Calculated properties

Compound; Case; Functional; Remark; Result
hydroxylated α-cristobalite SiO2(101) (single silanols, 4.9 OH/nm²); "C atom (in C2H6AlO3; bonded to 3 H and Al) of the adsorbed product of the step O-AlMe2* + O3 → O-AlMe(CH2-OOOH)* (earlier: AlMe3 monomer binds at O-H and loses Me as CH4), 0.61 nm⁻² coverage"; HSE06 ΔSCF on r2SCAN+rVV10 geometries; "its lab check passed, but had no case like this; the product may have lower forms"; C 1s binding energy (referenced to the vacuum level of the adsorbate-free surface, calibrated to one measured line) 289.41 eV
Ir(111), with a quarter layer of O in fcc hollows (2×2); "C atom (in C14H17Ru; bonded to H, 2 C and Ru; one of 8 alike) of the adsorbed product of the step Ru(EtCp)2 → C14H17Ru* + H* (Ru(EtCp)2 dissociates at a C-H bond of an ethyl's CH3), coverage 0.98 per nm²"; r2SCAN ΔSCF on r2SCAN+rVV10 geometries; "its lab check passed, but had no case like this; the product may have lower forms; the hole is probably overscreened in this small cell; a charge-transfer final state, so the main line may lie higher"; C 1s core-electron binding energy (CEBE) from E_F on a scale anchored to one measured line 284.07 eV